## O vacancy with added S near the amorphous La2O3/amorphous SiO2 interface, 1.8 Å into the amorphous La2O3 from interface 1
TASK results
remark: one site in one model; a metastable level in HSE06; the glass itself may hold the carrier; the defect moves or rebonds away from this site; includes a wider rearrangement of the stack; an unsure charge correction; its depth differs with its charge; the same calculation in HSE06 missed its lab check
transition level above valence band of amorphous La2O3 (+5/+4): 0.73 eV
transition level above valence band of amorphous La2O3 (+3/+2): 0.05 eV